SrGa2ThO6 [R3] | r2SCAN, of the electrons alone, at long wavelengths | index of refraction (n) 2.103 | Δn 0.029